Simulation summary

amorphous SiO2 with 4.1×10¹⁴ OH/cm², reaction O-H* + HfCl4 → O-HfCl3* + HCl at a full inhibitor layer of (dimethylamino)dimethyl(octyl)silane (bound by SiMe2(nOct)(NMe2) + H* → SiC10H23* + C2H7N; 2.8 per nm²), less one molecule per cell,, 1.45 nm² surface unit cell | optB88-vdW//r2SCAN+rVV10 (remark: not checked against measurements; an unconfirmed saddle; one patch of a glass that a learned potential made; the reference layer relaxed to a lower form; the slab has a lower form) | apparent barrier (transition state vs. separated reactants): -0.16 eV | transition-state energy relative to the adsorbed state: 0.79 eV | inhibitor-induced shift in transition-state energy (inhibited minus uninhibited surface, each at its best site): 0.53 eV
amorphous HfO2 with 6.7 OH per nm², reaction HfCl4 → HfCl3* + Cl* at a full inhibitor layer of phenylphosphonic acid (bound by PhPO3H2 + OH* → PC6H5O3* + H* + H2O; 3.3 per nm²), less one molecule per cell,, 1.19 nm² cell | r2SCAN+rVV10 (remark: not checked against measurements; one patch of a glass that a learned potential made) | apparent barrier (transition state vs. separated reactants): -0.63 eV | transition-state energy relative to the adsorbed state: 0.92 eV | inhibitor-induced shift in transition-state energy (inhibited minus uninhibited surface, each at its best site): 1.64 eV
hydroxylated monoclinic ZrO2(-111), with 4.5 bridging OH per nm², carrying the product of O-H* + Ru(dmpd)2 → O-Ru(dmpd)* + Hdmpd, reaction Ru(dmpd)* + H2 → RuH(dmpd)* + H* (with that H on an atom that held the fragment), 1.33 nm² surface unit cell | r2SCAN+rVV10 (remark: not checked against measurements; the precursor's own reaction is doubtful) | apparent barrier (transition state vs. separated reactants): 0.41 eV | energy of the adsorbed products relative to the separated reactants: -0.46 eV
Co(0001) (clean surface), reaction [C4H7O]* + MoCl5 → Cl* + [C4H7O]MoCl4* at a full inhibitor layer of butanal (bound by butanal → C4H7O* + ½ H2; 6.1 per nm²), less one molecule per cell,, 1.47 nm² surface unit cell | rev-vdW-DF2//r2SCAN+rVV10 (remark: not checked against measurements; the reference layer relaxed to a lower form; the top may be a constrained point on the way into the layer) | apparent barrier (transition state vs. separated reactants): 0.01 eV
amorphous MoO3 with 4.1 OH/nm² (model of the native oxide on Mo), reaction MoCl5 → MoCl4* + Cl* at a full inhibitor layer of acetic acid (bound by AcOH + OH* → C2H3O2* + H2O; 4.1 per nm²), less one molecule per cell,, 1.46 nm² surface unit cell | rev-vdW-DF2//r2SCAN+rVV10 (remark: not checked against measurements; a structure isn't fully relaxed; from a constrained structure, not a true saddle; may be too low, as electrons probably enter the slab's coarsely sampled conduction band; one patch of a glass that a learned potential made; the reference layer relaxed to a lower form) | apparent barrier (transition state vs. separated reactants): -0.56 eV | inhibitor-induced shift in transition-state energy (inhibited minus uninhibited surface, each at its best site): 0.19 eV
bare Cu(111), reaction [C3H7O]* + HfCp(NMe2)3 → NMe2* + [C3H7O]Hf(C5H5)(NMe2)2 (HfCp(NMe2)3 = (cyclopentadienyl)tris(dimethylamido)hafnium) at a full inhibitor layer of isopropanol (bound by iPrOH → C3H7O* + ½ H2; 3.4 per nm²), less one molecule per cell,, 1.48 nm² cell | rev-vdW-DF2//r2SCAN+rVV10 (remark: not checked against measurements; a lower path may exist) | apparent barrier (transition state vs. separated reactants): 0.83 eV | transition-state energy relative to the adsorbed state: 1.75 eV
bare TiN(100) slab, reaction [CH3O3S]* + MoO2Cl2 → Cl* + [CH3O3S]MoO2Cl* at a full inhibitor layer of methanesulfonic acid (bound by MeSO3H → CH3SO3* + ½ H2; 5.6 per nm²), 1.78 nm² surface unit cell | rev-vdW-DF2//r2SCAN+rVV10 (remark: not checked against measurements; from a constrained structure, not a true saddle) | apparent barrier (transition state vs. separated reactants): 4.28 eV
Ru(0001) (clean surface), reaction [C4H9S]* + TiBr4 → Br* + [C4H9S]TiBr3 at a full inhibitor layer of butanethiol (bound by BuSH → C4H9S* + ½ H2; 5.7 per nm²), 1.57 nm² surface unit cell | optB88-vdW//r2SCAN+rVV10 (remark: not checked against measurements; from a constrained structure, not a true saddle; the top may be a constrained point on the way into the layer) | apparent barrier (transition state vs. separated reactants): 2.31 eV
(0001) facet of hexagonal La2O3 bearing 10.0 hydroxyl (OH) groups per square nanometer, reaction [C4H9S]* + Hf(NMe2)4 → NMe2* + [C4H9S]Hf(NMe2)3 (Hf(NMe2)4 = tetrakis(dimethylamido)hafnium) at a full inhibitor layer of butanethiol (bound by BuSH + OH* → C4H9S* + H2O; 5.8 per nm²), less one molecule per cell,, 1.20 nm² surface unit cell | r2SCAN+rVV10 (remark: not checked against measurements; from a constrained structure, not a true saddle; other bonds change too; the slab has a lower form; the surface has many forms, and lower ones may exist) | apparent barrier (transition state vs. separated reactants): 3.39 eV | transition-state energy relative to the adsorbed state: 4.13 eV
W(110) (clean surface), reaction HfCp(NMe2)3 → C11H22HfN3* + H* (by C-H scission; HfCp(NMe2)3 = (cyclopentadienyl)tris(dimethylamido)hafnium) at a full inhibitor layer of butanethiol (bound by BuSH → C4H9S* + ½ H2; 6.1 per nm²), less one molecule per cell,, 1.48 nm² surface unit cell | r2SCAN+rVV10 (remark: not checked against measurements; from a constrained structure, not a true saddle; the reference layer relaxed to a lower form) | apparent barrier (transition state vs. separated reactants): 4.41 eV | transition-state energy relative to the adsorbed state: 5.05 eV | inhibitor-induced shift in transition-state energy (inhibited minus uninhibited surface, each at its best site): 7.62 eV
bare TiC(100) slab, reaction [C4H9S]* + Hf(NMe2)4 → NMe2* + [C4H9S]Hf(NMe2)3 (Hf(NMe2)4 = tetrakis(dimethylamido)hafnium) at a full inhibitor layer of butanethiol (bound by BuSH → C4H9S* + H*; 2.5 per nm²), 1.21 nm² surface unit cell | optB88-vdW//r2SCAN+rVV10 (remark: not checked against measurements; from a constrained structure, not a true saddle; the true top may be higher) | apparent barrier (transition state vs. separated reactants): 0.10 eV | transition-state energy relative to the adsorbed state: 1.30 eV
a-Si3N4 with 4.3 NH2/nm² and 4.3 NH/nm², reaction [C2H5S2]* + Ru(tmm)(CO)3 → [C2H5S2]Ru(tmm)(CO)2* + CO (Ru(tmm)(CO)3 = tricarbonyl(trimethylenemethane)ruthenium) at a full inhibitor layer of 1,2-ethanedithiol (bound by ethanedithiol + NH2* → C2H5S2* + NH3; 3.4 per nm²), 1.16 nm² surface unit cell | HSE06-D3(BJ)//r2SCAN+rVV10 (remark: not checked against measurements; an unconfirmed saddle; its edge-sharing tetrahedra may be unusually reactive; one patch of a glass that a learned potential made; the reference layer relaxed to a lower form; the slab has a lower form) | apparent barrier (transition state vs. separated reactants): 1.13 eV
non-crystalline Al2O3 with an areal fluorine density of 7.2 atoms nm⁻², reaction Mo(PhEt)2 → Mo(PhEt)* + PhEt (Mo(PhEt)2 = bis(ethylbenzene)molybdenum), 2.22 nm² surface unit cell | r2SCAN+rVV10 (remark: this method missed its lab check on barriers; a higher saddle may lie on the way; a lower path may exist; a structure isn't fully relaxed; one patch of a glass that a learned potential made; the saddle covers only part of the step; the slab has a lower form) | apparent barrier (transition state vs. separated reactants): 1.03 eV
(2×1) oxygen-covered Mo(110) surface (½ ML in threefold sites), reaction [C6H5N]H* + Ru(EtCp)2 → [C6H5N]Ru(EtCp)* + EtCpH (Ru(EtCp)2 = bis(ethylcyclopentadienyl)ruthenium) at a full inhibitor layer of aniline (bound by aniline → C6H6N* + ½ H2; 3.9 per nm²), 1.82 nm² surface unit cell | rev-vdW-DF2//r2SCAN+rVV10 (remark: not checked against measurements; from a constrained structure, not a true saddle) | apparent barrier (transition state vs. separated reactants): 5.35 eV | transition-state energy relative to the adsorbed state: 5.95 eV